Computed values

Calculations on Ag2Au3Ga in C2/c with DFT (r2SCAN) yield a shear modulus of 21.0 GPa, a Young's modulus of 59.6 GPa, a Poisson ratio of 0.42, a density of 14 g/cm³, a hydrostatic bulk modulus of 119 GPa and a universal anisotropy index of 1.4.
With hybrid DFT (HSE06), we obtain for CaHf2MnN4 in Cmcm a calculated least direct gap of 0.93 eV.
Calculations on BaAu2As2 in P21/m with DFT (r2SCAN) yield a bulk modulus of 76 GPa.
With r²SCAN+rVV10, we obtain for AgBiP2S6 in P-1 a mean Bader basin volume (Ag) of 20.6 Å³, a mean Bader basin volume (Bi) of 21.8 Å³, a mean Bader basin volume (P) of 10.8 Å³ and a mean Bader basin volume (S) of 25.8 Å³.
Calculations on Ga2Ni3Tm in P6/mmm with DFT (r2SCAN) (remark: metallic, and in good metals electrons carry most of the heat) yield a bulk over shear modulus of 2.04, a longitudinal sound speed of 5.05 km/s, a transverse sound speed of 2.75 km/s, a mean sound speed of 3.07 km/s, a Debye temperature of 376 K and a minimum lattice thermal conductivity of 0.99 W/(m K).
Calculations on Ir3NiSc2Si4 in P-4m2 with DFT (r2SCAN) yield a states at Fermi level with spin-orbit coupling of 0.39 per eV per atom and a cohesive energy with spin-orbit coupling of 5.98 eV/atom.
Calculations on Ag2KNbSe4 in Ama2 with r²SCAN with spin–orbit coupling yield a valence spin splitting of 5 meV, a valence spin splitting coefficient α of 0.15 eV Å and a conduction spin splitting of 1 meV.
With hybrid DFT (HSE06), we obtain for SeSiTi in P4/nmm a calculated band gap of 0.00 eV.
Calculations on FeTe2V in Pmna with r²SCAN+rVV10 yield an electrons per atom (filled shells, Te 5p) of 4.4 and a band centre from the Fermi level (filled shells, Te 5p) of -3.33 eV.
With r²SCAN+rVV10, we obtain for Br6CsGaNp in P312 a site moments (Np) of 3.00 μB and a site moments (Br) of -0.03 μB.
Calculations on AsInSi in Imm2 with r²SCAN+rVV10 yield a distance to the next valence band of 0.17 eV.
Calculations on BaCeCl6Na in P-31c with r²SCAN+U shifted to the HSE06 gap yield a refractive index at long wavelengths of 1.58, an electronic permittivity of 2.48, a refractive index at 589 nm of 1.59, a birefringence at long wavelengths of 0.009, a birefringence at 589 nm of 0.009 and a Abbe number of 60.
Calculations on WRu2Ir in Ama2 with DFT (r2SCAN) yield a unscreened plasma energy of free electrons of 4.73 eV, a least unscreened plasma energy over polarisations of 4.50 eV, a sunlight absorbed by an opaque piece of 37 %, a daylight through a 10 nm film of 9 %, a width of hyperbolic range of 0.00 eV and a mean interband ε2 from 800 to 2500 nm of 47.
With r²SCAN+U, we obtain for KNaO3V in C2/c an energy of formation of -2.31 eV/atom.
With DFT (r2SCAN), we obtain for Al6OZr10 in P-31m a states at the Fermi level of 0.83 per eV per atom.
Calculations on CdAlIO6 in P-31c with r²SCAN with spin–orbit coupling yield a r2SCAN gap with the coupling of 2.78 eV.
With DFT (r2SCAN), we obtain for AlAsOV in P4/nmm a volume of 13.6 Å³/atom.
With r²SCAN+rVV10 shifted to the HSE06 gap, we obtain for PoS2Sc2 in Immm a refractive index at 589 nm (along a) of 5.19, a refractive index at 589 nm (along b) of 3.19 and a refractive index at 589 nm (along c) of 3.59.
Calculations on Br6Cs3Sb in P42/m with r²SCAN+rVV10 yield a mean Bader charge (Cs) of 0.85 e, a mean Bader charge (Sb) of 1.43 e and a mean Bader charge (Br) of -0.66 e.
With DFT (r2SCAN), we obtain for MoRhTa2 in Fm-3m an absorption of a small sphere in water (400 to 700 nm) of 7.1 μm²/μm³ and an absorption of a small sphere in water (700 to 1350 nm) of 4.3 μm²/μm³.
With DFT (r2SCAN), we obtain for AgGaMg2Zn in P21/m an electrons per atom (filled shells, Ga 4p) of 3.2 and a band centre from the Fermi level (filled shells, Ga 4p) of -3.22 eV.
With DFT (r2SCAN), we obtain for CNiSc2Zn in P4/mmm an electrons per atom (filled shells, C 2p) of 3.6 and a band centre from the Fermi level (filled shells, C 2p) of -3.69 eV.
With r²SCAN+rVV10, we obtain for BiPSi in P3m1 a nearest neighbours (Si–P) of 2.25 Å and a nearest neighbours (Si–Bi) of 2.72 Å.
Calculations on CaPd4As2 in P42/mnm with DFT (r2SCAN) yield an interband ε2 (0.5 eV) of 80, an interband ε2 (0.75 eV) of 73, an interband ε2 (1 eV) of 40, an interband ε2 (1.25 eV) of 28, an interband ε2 (1.5 eV) of 20 and an interband ε2 (2 eV) of 14.